amorphous In-Ga-Zn oxide (In:Ga:Zn = 5:1:3), O atom (bonded to 1 In, 1 Ga and 1 Zn; 3.23 Å from the defect) at interstitial H (charge -1; as H on metal; nearest metals In at 1.8 Å, In at 2.3 Å, In at 2.4 Å, Zn at 2.7 Å and In at 3.4 Å) / HSE06 on r2SCAN geometries (remark: such values missed their lab check; a learned potential made the glass; usually not the lowest form at this charge; includes a lasting rearrangement of the glass) / quadrupole coupling C_Q of ¹⁷O 4.60 MHz